1. bare (111)-oriented rhodium surface, surface Rh atom (bonded to 9 Rh, and to Cl of the adsorbate; level with the adsorbate-free surface's top heavy atom; one of 3 alike) beside reacted SiCl2 (split into ClSi (on Rh) and Cl (on Rh)), surface coverage 1.01 nm⁻²: PBEsol ΔSCF on r2SCAN+rVV10 geometries (remark: its lab check passed, but had no case like this; other products may be lower) core-level Rh 3d5/2 binding energy (from the Fermi level, calibrated to one measured line) 306.91 eV, core-level Rh 3d5/2 binding-energy shift (relative to the substrate's own line) -0.31 eV